{"formula": "lanthanum yttrium sulfide (LaYS3)", "sg": "P3m1, trigonal", "case": "under uniaxial strain of +3.6% in the [0001] direction, other dimensions fixed", "xc": "GGA-PBE", "lowest q = 0 optical phonon frequency ν_opt (minus sign if imaginary) [1/cm]": 71.95, "mean clamped-ion dielectric constant": 6.750}